Calculated properties

crystal  symmetry  method  remark  mixing enthalpy with respect to R3m CsLaTe2 and R3m CsLaS2 [meV/atom]
Cs3La3TeS5  Cm  HSE06  doubtful: it includes the strain energy of another functional's geometry  16.72